Simulation summary

SiO2/4H-SiC stack with (0001) and (000-1) interfaces (model 3), C atom (bonded to 4 Si at 1.90 to 1.96 Å; 1.9 Å from the defect's centre; 1.2 Å into the 4H-SiC from the interface at the Si face (0001) of 4H-SiC) at a Si dangling bond (backed by three C) (charge 0; spin moment 1 μB; 0.7 Å into the 4H-SiC from the interface at the Si face (0001) of 4H-SiC) in a stack
functional: HSE06
remark: one small model of the interface
ground-state intrinsic atomic orbital (IAO) charge on the carbon atom: -1.03 e